{"formula": "Mn3Fe4Co", "sg": "C2/m", "case": "+1% uniaxial deformation along [100]", "xc": "MEAM (force field)", "energy relative to the unstrained cell [meV/atom]": 0.654, "uniaxial stress, positive in tension [GPa]": 1.790}
{"formula": "BaPd2PGe", "sg": "P4mm", "xc": "PET-MAD-S 1.6 (machine-learned potential)", "formation energy [eV/atom]": -0.78}